DFT results

AmBO5Si (space group P31, trigonal) / DFT-r2SCAN / V/N 11 A^3/atom
Sc2Ni6P5 (space group I4/mmm) / DFT-r2SCAN / bandwidth of hyperbolic dispersion 0.00 eV / average interband contribution to Im(ε) in the 800–2500 nm range 29
Ga4Gd2Ge2Rh (space group I4/mmm, tetragonal) / DFT-r2SCAN / average atomic basin volume of gadolinium from Bader analysis 18.6 Å3 / average atomic basin volume of rhodium from Bader analysis 19.4 Å3 / average atomic basin volume of gallium from Bader analysis 16.1 Å3 / average atomic basin volume of germanium from Bader analysis 27.4 Å3
AlI6Sb (space group C2/m, monoclinic) / r²SCAN+rVV10 / electron effective mass for density of states calculations 1.2 mₑ / electron effective density of states (Nc) at 300 K 3.1e+19 cm^-3 / energy of the next conduction band above the lowest one 0.44 eV / effective mass of a hole (m*_h) 3.0 mₑ / hole DOS effective mass 6.2 mₑ / N_V (300 K) 3.9e+20 cm^-3
Cu4GaY (space group F-43m, cubic) / DFT-r2SCAN / V/N 15 A^3/atom
Se8SnV4 (space group C2/m, monoclinic) / DFT-r2SCAN / calculated electronic band gap E_g with SOC included 0.00 eV
Na2O6PtRh2 (space group C2/m, monoclinic) / DFT-r2SCAN / electron effective mass for density of states calculations 2.2 mₑ / electron effective density of states (Nc) at 300 K 7.9e+19 cm^-3 / energy of the next conduction band above the lowest one 0.24 eV / effective mass of a hole (m*_h) 6.3 mₑ / hole DOS effective mass 17 mₑ / N_V (300 K) 1.7e+21 cm^-3
Cl9Li2Rb3U (space group P-3m1, trigonal) / DFT-HSE06 / calculated E_g 3.2 eV
C6H6N4O3Pb (space group P-1) / r²SCAN+rVV10 / energy above the hull (EAH) 235 meV/atom / cohesive energy of the solid 4.87 eV per atom / ρ_calc 3.16 g cm⁻³ / formation energy with SOC -0.294 eV per atom
AlCa2Pt2 (space group Immm, orthorhombic) / DFT-r2SCAN / shortest Pt–Al distance 2.52 Å / shortest Ca–Pt distance 3.06 Å
CaLa4Al5 (space group P4/mmm) / DFT-r2SCAN / volume-normalized absorption cross section of a small nanosphere in water (400–700 nm) 13 μm²/μm³ / volume-normalized absorption cross section of a small nanosphere in water (700–1350 nm) 3.7 μm²/μm³
Ni5Zn (space group C2/m) / DFT-r2SCAN / 3d-projected local density of states at the Fermi level per eV per nickel atom 1.03 / 3d-projected local density of states at the Fermi level per eV per zinc atom 0.014